Compound; Symmetry; Functional; Electron mean free path at room temperature [nm]
MgAgSb; F-43m; phonons alone in r2SCAN, at 300 K; 17.2